First-principles data

Within transition-state theory on r2SCAN+rVV10, the reaction [C4H9S]* + MoO2Br2 → Br* + [C4H9S]MoO2Br at a full inhibitor layer of butanethiol (bound by BuSH → C4H9S* + ½ H2; 6.1 per nm²) on clean W(110) (at a gas pressure of 10 Pa, in a 1.48 nm² simulation cell) (remark: not checked against measurements; from a constrained structure, not a true saddle; the adsorbed precursor is ionized, so this holds only at about one per cell; the separated products may be too high; the top may be a constrained point on the way into the layer; with estimated vibrations) is found to have a log10 of the net rate per site in s⁻¹, ignoring competing reactions (250 °C) of -21.7, a log10 of the net rate per site in s⁻¹, ignoring competing reactions (400 °C) of -17.1 and a log10 of the net rate per site in s⁻¹, ignoring competing reactions (550 °C) of -14.2.